{"formula": "clean Pt(111) single-crystal surface", "case": "ordered monolayer of the carboxylic acid C12H24O3 (R-COOH → RCOO* + ½ H2, R = 11-hydroxyundecyl), coverage 3.75 molecules nm⁻², 1 per surface cell", "xc": "BEEF-vdW on rev-vdW-DF2 geometries", "remark": "not checked against measurements", "average reaction energy per adsorbate (uncoated surface and gas as reference, negative = favourable) [eV]": -0.70, "substrate work function before coating [eV]": 5.92}
{"formula": "clean Ni(111) single-crystal surface", "case": "ordered monolayer of the sulfonic acid C6H6O3S (R-SO3H → RSO3* + ½ H2, R = phenyl), coverage 3.21 molecules nm⁻², 1 per surface cell", "xc": "optB88-vdW on rev-vdW-DF2 geometries", "remark": "not checked against measurements", "average reaction energy per adsorbate (uncoated surface and gas as reference, negative = favourable) [eV]": -1.64}
{"formula": "adsorbate-free wurtzite-structure ZnO(101̄0)", "case": "ordered monolayer of the alcohol C8H18O (R-OH → RO* + H*, R = octyl, H* on a surface anion), coverage 2.98 molecules nm⁻², 1 per surface cell", "xc": "rev-vdW-DF2", "remark": "not checked against measurements", "average reaction energy per adsorbate (uncoated surface and gas as reference, negative = favourable) [eV]": -1.96, "grafting energy per unit area from the vapour onto the ungrafted surface (negative = favourable) [eV/nm²]": -5.8}
{"formula": "bare Ta(110)", "case": "ordered monolayer of the phosphonic acid C11H25O3P (R-PO(OH)2 → RPO3H* + ½ H2, R = undecyl), 4.35 molecules per nm², 1 per cell", "xc": "r2SCAN+rVV10 on rev-vdW-DF2 geometries", "remark": "not checked against measurements", "average reaction energy per adsorbate (uncoated surface and gas as reference, negative = favourable) [eV]": -4.11, "substrate work function before coating [eV]": 5.01}
{"formula": "unpassivated (110) face of rutile-structured TiO₂", "case": "ordered monolayer of the sulfonic acid C12H26O3S (R-SO3H → RSO3* + H*, R = dodecyl, H* on a surface anion), coverage 3.49 molecules nm⁻², 2 per surface cell", "xc": "r2SCAN+rVV10 on rev-vdW-DF2 geometries", "remark": "not checked against measurements; sensitive to the slab's thickness", "average reaction energy per adsorbate (uncoated surface and gas as reference, negative = favourable) [eV]": -3.11}